First-principles data

Crystal & Space group & Case & Functional & Remark & Result \\
\hline
Hf2SrBaO6 & #6 & - & SCAN & doubtful: it includes the strain energy of another functional's geometry & formation energy per atom -3.51 eV/atom \\
L12 CrPt$_{3}$ & Pm$\bar{3}$m, No. 221 & point defect Sn$_\text{Cr}$, 1 in 8 & N12 & - & D(E) averaged from about 0.4 eV below to about 0.4 eV above E$_{F}$ 1.121 states/eV per atom; spin polarization P close to the Fermi level 55.20 %; largest local magnetic moment (spin contribution) 2.689 μ_B \\
alpha-Sr$_{2}$VO$_{4}$ & I4/mmm, No. 139 & - & OFR2 & - & D(E) averaged from about 0.4 eV below to about 0.4 eV above E$_{F}$ 0.280 states/eV per atom; spin polarization P close to the Fermi level 85.59 %; largest local magnetic moment (spin contribution) 0.878 μ_B \\
SrZnC$_{2}$O$_{6}$ & R$\bar{3}$, No. 148 & - & PBEsol & - & isotropic shear modulus μ (Hill approximation) 31.32 GPa; modulus of elasticity (Hill average) 84.49 GPa; elastic stiffness c11 176.3 GPa; elastic stiffness c12 87.74 GPa \\